DFT results

a shorted capacitor of wurtzite Al0.67Sc0.33N (0001) between Ti-ended TiN(111) electrodes, 8 cation planes thick, ordered alloy with zigzag chains of the rarer cation, rock-salt TiN strained to fit the film, abrupt single-domain model, with Pt in place of the metal of the electrode's first plane at its top interface, polarized toward the top interface, at the interface that the polarization points away from | r2SCAN+rVV10 (remark: not checked against measurements; the electrode is strained by up to 5.6%; an electrode reconstructed) | areal number density of film Sc to electrode Ti contacts 14.5 per nm² | minimum Sc(film)–Ti(electrode) interatomic distance d_min 2.70 Å | mean contact distance between the film's scandium and the electrode's titanium atoms 3.19 Å